DFT results

monoclinic zirconia (space group No. 14), germanium–nitrogen defect pair (Ge_Zr–N_O), in its lowest form at each charge by HSE06 (remark: its two charges lie on unlike sites or axes; a charge isn't stable at this strain; not checked against measurements) -> ε(+1/-1) − E_VBM at +2% biaxial (001) strain 2.155 eV
calcium monosilicide (space group No. 63), atomic site-swapping disorder, long-range order parameter 0.75, where 1 is ordered and 0 random by PBEsol (remark: the lattice partly rebuilt itself on relaxing; a cell changed shape, which a film might not allow) -> shortest Ca–Ca distance 3.07 Å, smallest separation between any calcium atom and its nearest silicon neighbour 2.70 Å, shortest Si–Si distance 2.30 Å
reaction Ru(acac)* + H* → Ru* + Hacac* on Al/Ru-terminated RuAl(110), Hacac: acetylacetone (enol), acac: acetylacetonate by rev-vdW-DF2 (remark: this method missed its lab check; the saddle is only one stage's, and another may be higher; a much lower path may exist; DFT didn't follow the whole path) -> activation energy Ea (reference: reactants adsorbed separately) 1.99 eV
a-InGaO (In:Ga = 3:1), O atom (bonded to 4 In; 3.83 Å from the defect) at interstitial H (charge +1; as a hydroxyl; nearest metals In at 2.7 Å, In at 2.7 Å, In at 2.8 Å, Ga at 3.1 Å and In at 3.5 Å) by LAK on r2SCAN geometries (remark: such values missed their lab check; a learned potential made the glass) -> ¹⁷O C_Q 3.06 MHz
alpha-quartz SiO2 (space group P3221), C on O's site next to interstitial Li, net spin 1 μB at charge +2 and 2 μB at charge +1, in a metastable form at charge +2 by r2SCAN (remark: one charge is never the lowest (negative U); it has rearranged away from the named sites; the pair isn't bound at some charges; one vibration describes it poorly; from an extrapolated curve; such values missed their lab check) -> Huang–Rhys factor in charge state +2, starting from the geometry of charge state +1 41
TiO₂:Mg,W (rutile, 1 Mg_Ti + 1 W_Ti in 16 f.u.), lowest arrangement found, stress-free, space group Fmm2, the ideal rutile cell's axes a ≤ b by PBEsol (remark: the same calculation in PBEsol on the r2SCAN+rVV10 structure missed its lab check) -> high-frequency dielectric constant along a 7.01, electronic dielectric constant ε∞ along b 7.01, c-axis electronic dielectric constant 8.21
conversion of [TaO(OH)₄(H₂O)]⁻ by C₄H₆O₅ into [Ta(C₄H₃O₅)(OH)₃]⁻ plus 3 H₂O in aqueous solution, ligand, in any protonation state: L-malate by PBE0-D3(BJ)/SMD//B3LYP-D4 with 12 explicit outer waters (remark: not checked against measurements, and ωB97M-V/SMD's mean absolute error on binding constants is 2.5 log units) -> logarithm of the equilibrium constant (log_10 K) at 25 °C 14.8
an N vacancy near the interface of h-BN on monolayer WSe2, 1.9 Å into the h-BN from interface 1 by HISS (remark: one site in one model; one charge is only metastable; includes a wider rearrangement of the stack; the same calculation in HSE06 missed its lab check) -> ε(+1/0) − E_VBM (monolayer WSe₂) 1.91 eV
surface reaction cyclo[C(CH₃)(SiCl)CHCHCHCH]* -> cyclo[C(CH₃)(Si)CHCHCHCH]* + Cl* on Si-terminated ZrSi₂(021) (cell setting with c < a < b) by rev-vdW-DF2 (remark: this method missed its lab check) -> activation barrier relative to the adsorbed reactant 0.34 eV
near-interface O interstitial in SiO₂/Si(110), 5.7 Å into the amorphous SiO2 from interface 2, bonded to 1 H + 1 O at charge 0, bonded to 1 H + 1 Si at charge -2 by r2SCAN (remark: one site in one model; a metastable level in HSE06; the defect moves or rebonds away from this site; the same calculation in HSE06 missed its lab check) -> thermodynamic transition level ε(0/-1) relative to the Si valence band maximum 0.65 eV
gas-phase proton-transfer reaction Hf(NH₂)₂F₂ + NH₃ → Hf(NH₂)₃F + HF by PW6B95-D3(BJ)//ωB97X-D3(BJ) (remark: the same calculation in ωB97M-V missed its lab check on transition metals' reaction enthalpies) -> enthalpy of reaction at 298 K 115.5 kJ mol⁻¹
Sc₂Al (space group No. 194), randomly distributed Sc_Al substitutional defects, 5.9 per 100 lattice sites, or 18% of the Al sites by LDA on PBEsol geometries -> g(EF), electronic density of states per atom at the Fermi level 1.3 states/(eV atom)
adsorbate-free Cu₂O(111), reaction CuCl(PMe3)* + H* (on O) → Cu vacancy holding 1 H + CuCl(PMe3)(g) at a top Cu atom (originally bonded to 1 O), 1.24 nm² cell by rev-vdW-DF2//r2SCAN+rVV10 (remark: not checked against measurements; a state may be metastable; its electronic state is in doubt) -> desorption energy (E_des) of the etch product 2.28 eV
aqueous-phase Si–O bond scission in the SiO₂ cluster model SiF₃-OSi(OH)₃ by HO₂⁻ without O–O cleavage in the anion, 3 further explicit waters, etchant at 1 mol/L, associative path by ωB97M-V/C-PCM//B3LYP-D4 (remark: this method missed its lab check; the change with temperature is unreliable) -> log10 of the per-bond transition state theory rate in s⁻¹ at 80 °C in 1 M etchant 4.3
monoclinic HfO2 (space group P21/c), Lu on Hf's site next to interstitial Cu, charge -1, spin 1/2, about C1 symmetry, nucleus: Hf with 7 O at 2.03 to 2.28 Å, 4.31 Å from the atom with the most spin by HSE06 (remark: hardly checked against measurements for such a metal; this charge is never the stable one; the orbital term is left out, and may be large; the isotropic part lacks core polarization) -> smallest-magnitude principal value of the ¹⁷⁷Hf hyperfine tensor 39.6 MHz, intermediate-magnitude principal value of the ¹⁷⁷Hf hyperfine tensor 40.4 MHz, ¹⁷⁷Hf A-tensor eigenvalue of largest magnitude 43.5 MHz
amorphous Ga-Zn oxide (Ga:Zn = 1:5), Ga atom (bonded to 4 O at 1.82 to 1.92 Å), defect-free, quenched sample 5 by r2SCAN (remark: such values missed their lab check; a learned potential made the glass) -> ⁷¹Ga quadrupole coupling constant (C_Q) -21.3 MHz, asymmetry parameter η of the electric field gradient tensor 0.86
tetragonal ZrO₂:Mg,Nb (P42/nmc, 6.25% Mg and 12.5% Nb relative to all cations), stress-free, one quasi-random Zr26Nb4Mg2O64 cell by r2SCAN (remark: the same calculation in r2SCAN+rVV10 missed its lab check) -> energy relative to the polar orthorhombic Pca2_1 phase 22.0 meV per formula unit
interstitial Sn in amorphous La₂O₃, charge 0, mean over cells' lowest sites by HSE06 on r2SCAN geometries (remark: not checked against measurements; a learned potential made the glass; the glass settled further in some cells; this method may prefer other sites) -> E_sol vs. isolated Sn atom -1.35 eV
formation of MoO₂Cl and GeH₃Cl from MoO₂Cl₂ and GeH₃ via gas-phase abstraction by transition-state theory with Eckart tunneling on PBE0-D3(BJ)//ωB97X-D3(BJ) (remark: not checked against measurements; part of the path wasn't followed, so the barrier may be higher; overstated, as the saddle lies below the reactants) -> log₁₀ of the rate coefficient in cm³ molecule⁻¹ s⁻¹ at 100 °C in the high-pressure limit -11.9, log₁₀ of the rate coefficient in cm³ molecule⁻¹ s⁻¹ at 200 °C in the high-pressure limit -12.3, log₁₀ of the rate coefficient in cm³ molecule⁻¹ s⁻¹ at 300 °C in the high-pressure limit -12.6, log₁₀ of the rate coefficient in cm³ molecule⁻¹ s⁻¹ at 400 °C in the high-pressure limit -12.7
one O atom on free-standing monolayer h-BN with a single B vacancy whose 3 rim atoms are replaced by O by HSE06-D3(BJ) on r2SCAN+rVV10 geometries (remark: barely checked against measurements) -> binding energy at the most stable site (relative to the free atom, positive if bound) 1.55 eV, ΔE relative to ½ O₂, deepest site 1.13 eV, ΔE vs a pristine-sheet adatom (deepest site) -0.15 eV
a-GaZnO (Ga:Zn = 5:1), O atom (of a hydroxyl; neighbours Ga at 1.86 Å (which has 5 O), Ga at 1.94 Å (5 O); H at 0.997 Å; 1.0 Å from the defect) at interstitial H (charge +1; as a hydroxyl; nearest metals Ga at 2.3 Å, Ga at 2.3 Å, Ga at 2.5 Å, Ga at 3.3 Å and Ga at 3.3 Å) by r2SCAN with a full core hole (remark: such values missed their lab check; a learned potential made the glass) -> O K-edge absorption onset shift relative to the same atom without the defect 1.59 eV, O K-edge XAS centroid shift vs. the same atom in the defect-free structure 1.13 eV
zinc-blende cadmium telluride (space group No. 216), substitutional fluorine on the tellurium site, charge -1 by r2SCAN -> ⟨q_Bader⟩ over 4 Te atoms at 5.1 Å from the defect centre -0.61 e
Hf₀.₂₅Zr₀.₇₅O₂:La (12.5 cat%) in the monoclinic P21/c phase with compensating V_O on 3.12% of sites, stress-free, one quasi-random Zr21Hf7La4O62 cell by LDA (remark: not checked against measurements; the polar phase is strongly distorted) -> energy relative to the polar orthorhombic Pca2_1 phase 10.4 meV per formula unit
reaction WO₂Cl₂ + (CH₃)₂NNH₂ → WO₂(CH₃N(CH₃)NH)Cl + HCl in the gas phase by ωB97X-D3(BJ) -> entropy of the singlet transition state relative to the separated reactants at 298 K and 1 bar -186.5 J/(mol K), zero-point energy correction to the activation enthalpy from separated reactants (singlet pathway) -8.7 kJ mol⁻¹
lone S atom on free-standing monolayer h-BN with a four-atom defect hole consisting of one B site and its three neighbouring sites by HSE06-D3(BJ) on r2SCAN+rVV10 geometries (remark: r2SCAN+rVV10 missed the one such barrier measured; bonds of the sheet break open; only between two bound sites, not for getting free; leaving the opening costs more; partly strain, at r2SCAN+rVV10's lattice constant) -> penetration barrier through the sheet from the landing site 0.35 eV
monoclinic (P21/c) Hf0.25Zr0.75O2 with Ca on 6.25% of the cation sites and compensating vacancies on 3.12% of the O sites, stress-free, one quasi-random Zr23Hf7Ca2O62 cell by HSE06 on r2SCAN+rVV10 geometries (remark: not checked against measurements) -> energy relative to the polar orthorhombic Pca2_1 phase -52.6 meV per formula unit
oxidation of the Si–Sn bond in the SiGeSn cluster model SiF₃-SnH₃ by HO₂⁻ in water, 3 further explicit waters, etchant at 1 mol/L, multistep oxidation by ωB97M-V/C-PCM//B3LYP-D4 (remark: this method missed its lab check; the change with temperature is unreliable) -> log10 of the per-bond transition state theory rate in s⁻¹ at 80 °C in 1 M etchant 6.5
the gas-phase ligand exchange Ta((CH3)3CN)(N(CH3)2)3 + SiH2Cl2 → Ta((CH3)3CN)(N(CH3)2)2Cl + SiH2ClN(CH3)2 by r2SCAN-D4//ωB97X-D3(BJ) (remark: not checked against measurements) -> enthalpy of reaction at 298 K -73.2 kJ mol⁻¹
amorphous In-Ga-Zn-O (In:Ga:Zn = 10:1:1), O atom (bonded to 4 In; 2.57 Å from the defect) at an O vacancy holding one H (charge -1; as H on metal; the missing O was bonded to 3 In and 1 Ga; nearest metals In at 1.8 Å, Ga at 1.9 Å, In at 2.4 Å, In at 2.8 Å and In at 3.4 Å) by r2SCAN (remark: not checked against measurements; a learned potential made the glass; it may ionize in a larger cell; metals trap two of the electrons, and in HSE06 such forms are almost never as stable as charge +1; without the cell's charged background, about 0.2 eV higher per unit of positive charge; with the core hole its sign may differ) -> O 1s BE shift (initial state only) vs. mean O BE of the defect-free film -0.05 eV, initial-state O 1s core-level binding energy shift relative to the same atom in the defect-free structure -0.12 eV
reaction Al(N(CH3)2)(MeCp)* → Al(MeCp)* + N(CH3)2* on Al-terminated D023-ZrAl3(110) by harmonic transition-state theory on RPBE//rev-vdW-DF2 -> log10 kf(200 °C) in s⁻¹ 6.5, log10 kf(300 °C) in s⁻¹ 7.7, log10 kf(400 °C) in s⁻¹ 8.6, log10 of the reverse rate coefficient in s⁻¹ per surface site at 300 °C, for unit coverages of the reacting species 4.4
bare InAs(110), etch step *InBr2 + HBr(g) → *InBr2-Br + H (on 1 Br) (HBr splitting its H-Br bond; once the site has reacted with 2 HBr), 1.57 nm² cell by HSE06-D3(BJ)//r2SCAN+rVV10 (remark: its k-points omit Γ, so the gap may be too wide; the reference surface relaxed to a lower form; the saddle covers only a later part of the step; the site starts with other ligands than the equation's) -> calculated thin-slab energy gap at the reaction saddle point, taking surface states into account 1.87 eV
the reaction HCOOH* → HCO* + OH* on Mo(110) precovered with 2.9 (CH3)3CN per nm², 1.75 nm² cell by rev-vdW-DF2 -> C-O bond length in the transition state (breaking bond) 1.74 Å, TS imaginary mode frequency with a frozen slab (absolute value) 350 cm⁻¹, net Bader charge on the adsorbate in the activated complex -1.19 e, zero-point vibrational energy correction to the forward reaction barrier -0.07 eV